Simulation summary

InIrSe3 [R-3] / r²SCAN+rVV10 / band centre from the valence band top (filled shells, Se 4p): -3.19 eV
Zn3Ga2Cr12S24 [I-4m2] / r²SCAN / band centre from the valence band top (filled shells, Cr 3d): -2.25 eV / electrons per atom (filled shells, S 3p): 4.7 / band centre from the valence band top (filled shells, S 3p): -3.15 eV